Computed values

r2SCAN+rVV10 run on Mn4Sb2Te (space group I-4m2) finished: magnetization M = 0.0 μB per atom
DFT-HSE06 run on ZrRb2F6 (space group No. 164) finished: calculated direct band gap = 9.14 eV
DFT-r2SCAN run on ZrMgN2 (space group No. 123) finished: bulk modulus B = 217 GPa
DFT-HSE06 run on Cs2LiCuCl4 (space group C2) finished: calculated direct band gap = 4.32 eV
DFT-r2SCAN run on CoVB (space group No. 63) finished: mean atomic volume = 10 Å^3/atom
DFT-r2SCAN run on K2S2O7 (space group No. 8) finished: density ρ = 2.47 g cm⁻³, cohesive energy per atom = 4.28 eV per atom; vs observed: K2S2O7 (monoclinic, C2/c): density = 2.512 g/cm³
DFT-HSE06 run on PdBaSe2S4 (space group No. 84) finished: calculated electronic band gap = 1.2 eV
DFT-r2SCAN run on NbAcO4 (space group No. 88) finished: density ρ = 6.94 g cm⁻³, cohesive energy per atom = 6.98 eV per atom
DFT-r2SCAN run on LuRuIrSn (space group F-43m) finished: magnetization M = 0.0 μB per atom
DFT-r2SCAN run on Al2Ca3Te2O12 (space group No. 1) finished: density ρ = 4.86 g cm⁻³, energy above the convex hull of competing phases = 70 meV atom⁻¹, cohesive energy per atom = 5.18 eV per atom
DFT-r2SCAN run on Zn2Rh2La (space group No. 129) finished: density ρ = 8.50 g cm⁻³, cohesive energy per atom = 4.13 eV per atom, electronic DOS g(EF) = 0.31 per eV per atom
r2SCAN+rVV10 run on Bi2AgRhY2 (space group No. 122) finished: mean atomic volume = 25 Å^3/atom
PBE against the same mixture run on SnCoO3 (space group No. 148), compare: mixture finished: ΔE_PBE vs. competing-phase mixture = 173 meV atom⁻¹
DFT-r2SCAN run on CaCu3Ti4O12 (space group Im-3) finished: formation energy from the elements = -2.6 eV per atom
G0W0 with spin-orbit coupling run on AuCs2Br (space group No. 225) finished: calculated electronic band gap = 5.1 eV
DFT-r2SCAN run on RuAlO4 (space group No. 14) finished: magnetization M = 0.0 μB per atom